Relaxed structures from a DFT study of the reaction C8H17S* + H2 → OctSH + H* at a full inhibitor layer of 1-octanethiol (bound by OctSH → C8H17S* + ½ H2; 6.1 per nm²) on bare Cu(111)

They can include metastable forms and reference structures, such as a clean host or a free molecule. Learned potentials proposed many of the starting structures, and made any amorphous part.

A slab (C64Cu108H137S8), relaxed in r2SCAN+rVV10 with the first 54 atoms held:
317
Lattice="13.0813 0 0 -6.5407 11.3288 0 0 0 35" pbc="T T F"
Cu 2.907 0 6
Cu 7.267 0 6
Cu 11.628 0 6
Cu 0.727 1.259 6
Cu 5.087 1.259 6
Cu 9.448 1.259 6
Cu -1.454 2.518 6
Cu 2.907 2.518 6
Cu 7.267 2.518 6
Cu 0.727 3.776 6
Cu 5.087 3.776 6
Cu 9.448 3.776 6
Cu -1.454 5.035 6
Cu 2.907 5.035 6
Cu 7.267 5.035 6
Cu -3.634 6.294 6
Cu 0.727 6.294 6
Cu 5.087 6.294 6
Cu -1.454 7.552 6
Cu 2.907 7.552 6
Cu 7.267 7.552 6
Cu -3.634 8.811 6
Cu 0.727 8.811 6
Cu 5.087 8.811 6
Cu -5.814 10.07 6
Cu -1.454 10.07 6
Cu 2.907 10.07 6
Cu 1.454 0 8.056
Cu 5.814 0 8.056
Cu 10.174 0 8.056
Cu -0.727 1.259 8.056
Cu 3.634 1.259 8.056
Cu 7.994 1.259 8.056
Cu 1.454 2.518 8.056
Cu 5.814 2.518 8.056
Cu 10.174 2.518 8.056
Cu -0.727 3.776 8.056
Cu 3.634 3.776 8.056
Cu 7.994 3.776 8.056
Cu -2.907 5.035 8.056
Cu 1.454 5.035 8.056
Cu 5.814 5.035 8.056
Cu -0.727 6.294 8.056
Cu 3.634 6.294 8.056
Cu 7.994 6.294 8.056
Cu -2.907 7.552 8.056
Cu 1.454 7.552 8.056
Cu 5.814 7.552 8.056
Cu -5.087 8.811 8.056
Cu -0.727 8.811 8.056
Cu 3.634 8.811 8.056
Cu -2.907 10.07 8.056
Cu 1.454 10.07 8.056
Cu 5.814 10.07 8.056
Cu 2.159 1.249 10.129
Cu 6.532 1.25 10.115
Cu 10.861 1.249 10.093
Cu 0.001 2.521 10.088
Cu 4.344 2.523 10.101
Cu 8.71 2.522 10.095
Cu 2.183 3.749 10.112
Cu 10.902 3.749 10.097
Cu 6.539 3.756 10.099
Cu -0.01 5.025 10.135
Cu 4.349 5.03 10.134
Cu 8.709 5.027 10.134
Cu -2.179 6.286 10.099
Cu 2.183 6.29 10.095
Cu 6.54 6.292 10.093
Cu 0.001 7.535 10.093
Cu 4.363 7.54 10.099
Cu 8.724 7.538 10.096
Cu -2.192 8.796 10.133
Cu 2.168 8.801 10.132
Cu 6.529 8.802 10.135
Cu -4.36 10.077 10.11
Cu -0.004 10.07 10.096
Cu 4.361 10.078 10.094
Cu -2.194 11.302 10.104
Cu 2.172 11.304 10.096
Cu 6.543 11.304 10.09
Cu 11.627 0.031 12.145
Cu 0.69 1.251 12.15
Cu 5.09 1.251 12.096
Cu 9.425 1.253 12.141
Cu 11.627 2.474 12.147
Cu 9.464 3.704 12.142
Cu 2.914 5.013 12.148
Cu 7.274 5.02 12.145
Cu -3.624 6.336 12.146
Cu 0.736 6.34 12.135
Cu 5.096 6.354 12.143
Cu -1.443 7.48 12.142
Cu 2.917 7.498 12.146
Cu 7.276 7.495 12.135
Cu -3.621 8.822 12.146
Cu 0.736 8.815 12.142
Cu 5.091 8.848 12.149
Cu 2.926 10.129 12.143
Cu 2.922 2.514 12.198
Cu 7.271 2.545 12.167
Cu 0.715 3.697 12.16
Cu 5.086 3.704 12.15
Cu -1.45 4.987 12.152
Cu -5.822 10.131 12.164
Cu -1.452 10.127 12.154
Cu -3.618 11.318 12.197
Cu 0.731 11.288 12.161
H 12.342 1.248 13.143
S 1.37 5.039 13.89
S 5.729 5.036 13.891
S 10.086 5.012 13.907
S -0.799 8.792 13.893
S 3.55 8.823 13.908
S 7.931 8.788 13.892
S 7.839 1.247 13.974
S 2.891 1.251 14.079
H 4.944 0.365 15.04
H 9.831 0.365 15.039
H 4.942 2.137 15.042
H 9.823 2.144 15.039
C 4.333 1.25 15.243
C 9.217 1.252 15.221
H 3.131 4.106 15.229
H 7.511 5.92 15.245
H 0.99 7.9 15.235
H 5.369 7.984 15.248
H -3.387 9.722 15.226
H -1.241 4.09 15.283
H 7.479 4.147 15.275
H -1.198 5.858 15.267
H 3.138 5.879 15.283
H -3.368 7.949 15.269
C -4.008 8.831 15.347
C 0.345 8.776 15.346
H 0.965 9.673 15.263
H 5.318 9.752 15.263
C -1.855 4.99 15.366
C 2.503 4.991 15.351
C 6.862 5.047 15.352
C 4.71 8.849 15.354
C 8.591 1.249 16.603
H 1.077 4.046 16.641
H 5.366 4.221 16.645
C -2.668 5.019 16.645
C 1.694 4.952 16.633
C 6.048 5.079 16.63
H 0.997 5.799 16.648
H 5.411 5.972 16.635
H -1.1 7.86 16.642
C -0.458 8.749 16.631
C 3.911 8.816 16.642
C -4.807 8.859 16.635
H 7.936 0.373 16.694
C 3.777 1.248 16.658
H 7.93 2.12 16.694
H 9.715 4.174 16.651
H -3.291 5.922 16.658
H 3.297 7.908 16.664
H 7.587 8.005 16.654
H -1.134 9.611 16.651
H 3.205 9.655 16.653
H -5.433 9.758 16.651
H 3.126 0.374 16.781
H 3.123 2.12 16.782
H 5.486 0.376 17.664
H 10.247 0.378 17.689
H 5.48 2.128 17.666
H 10.24 2.132 17.689
C 4.829 1.25 17.765
C 9.588 1.253 17.758
H -1.174 4.075 17.882
H 3.275 4.157 17.867
H 7.557 4.171 17.872
C -1.802 4.975 17.899
C 2.567 4.994 17.883
C 6.916 5.062 17.883
H -1.106 5.824 17.894
H 3.181 5.904 17.872
H 7.599 5.921 17.873
H -3.297 7.922 17.86
H 1.099 7.897 17.86
H 5.497 8.033 17.876
C -3.923 8.824 17.878
C 0.422 8.76 17.877
C 4.79 8.871 17.887
H 1.067 9.648 17.861
H -3.225 9.67 17.859
H 5.404 9.781 17.864
H 8.198 0.373 19.139
C 4.17 1.247 19.14
C 8.859 1.249 19.097
H 8.19 2.12 19.14
H 3.513 0.37 19.217
H 3.507 2.119 19.218
H 1.147 4.031 19.181
H 9.769 4.145 19.186
H 5.418 4.213 19.169
C 1.752 4.947 19.169
C -2.624 5 19.18
C 6.095 5.077 19.165
H 1.035 5.778 19.174
H -3.263 5.893 19.184
H 5.446 5.962 19.173
H -1.04 7.866 19.179
H 3.355 7.932 19.185
H 7.648 8.018 19.179
C -0.389 8.75 19.165
C 3.979 8.835 19.175
C -4.728 8.859 19.171
H -1.065 9.615 19.172
H 3.277 9.679 19.186
H -5.346 9.766 19.189
H 5.797 0.375 20.258
H 10.424 0.378 20.298
C 5.134 1.249 20.319
C 9.76 1.252 20.324
H 5.792 2.127 20.259
H 10.416 2.132 20.3
H -1.133 4.091 20.439
H 3.316 4.174 20.428
H 7.596 4.174 20.415
C -1.777 4.98 20.444
C 2.604 5.008 20.429
C 6.945 5.059 20.428
H -1.092 5.838 20.435
H 3.217 5.919 20.411
H 7.623 5.922 20.424
H -3.244 7.904 20.404
H 1.146 7.904 20.415
H 5.534 8.024 20.421
C -3.868 8.807 20.426
C 0.469 8.769 20.421
C 4.834 8.87 20.434
H -3.166 9.65 20.422
H 1.12 9.653 20.403
H 5.46 9.772 20.426
H 8.297 0.371 21.63
C 8.959 1.247 21.62
H 8.29 2.118 21.633
H 3.754 0.367 21.716
C 4.411 1.246 21.661
H 3.744 2.118 21.714
H 1.173 4.069 21.737
H 9.808 4.14 21.743
H 5.453 4.197 21.716
C -2.597 5.005 21.726
C 1.791 4.976 21.717
C 6.127 5.063 21.711
H 1.085 5.816 21.724
H -3.249 5.888 21.724
H 5.474 5.946 21.726
H -0.997 7.889 21.73
H 3.385 7.934 21.719
H 7.71 7.981 21.726
C -4.675 8.83 21.717
C -0.341 8.769 21.71
C 4.02 8.83 21.719
H -1.013 9.637 21.716
H -5.303 9.729 21.74
H 3.327 9.681 21.738
H 6.01 0.384 22.809
H 5.999 2.132 22.807
H 10.474 0.376 22.872
C 9.809 1.249 22.882
C 5.345 1.254 22.864
H 10.464 2.128 22.876
H 7.631 4.157 22.947
H 3.278 5.929 22.939
H 7.669 5.903 22.948
H -3.174 7.892 22.934
H 1.199 7.925 22.946
H 5.568 7.992 22.948
H 1.175 9.671 22.932
H -1.093 4.126 22.983
H 3.357 4.186 22.955
C -1.743 5.008 22.986
C 2.655 5.028 22.969
C 6.986 5.045 22.968
H -1.067 5.871 22.959
C -3.808 8.785 22.968
C 0.524 8.789 22.962
C 4.877 8.842 22.977
H -3.116 9.636 22.954
H 5.511 9.737 22.973
H 8.326 0.357 24.194
C 8.969 1.241 24.153
C 4.6 1.25 24.192
H 8.315 2.117 24.196
H 3.966 0.364 24.285
H 3.951 2.126 24.28
H 1.257 4.087 24.334
H 5.522 4.188 24.321
H 9.864 4.168 24.339
C -2.561 5.039 24.271
C 1.852 5.001 24.262
C 6.178 5.06 24.258
H 1.162 5.847 24.317
H -3.194 5.929 24.314
H 5.545 5.95 24.316
H -0.917 7.906 24.326
H 3.441 7.898 24.305
H 7.796 7.941 24.317
C -4.609 8.799 24.262
C -0.279 8.791 24.255
C 4.063 8.797 24.263
H -5.219 9.702 24.335
H -0.929 9.668 24.313
H 3.395 9.659 24.336
H 5.289 1.259 25.039
H 9.59 1.243 25.051
H 2.504 5.044 25.138
H 6.828 5.054 25.136
H -3.956 8.766 25.137
H 0.374 8.802 25.13
H 4.707 8.798 25.145
H -1.918 5.043 25.154
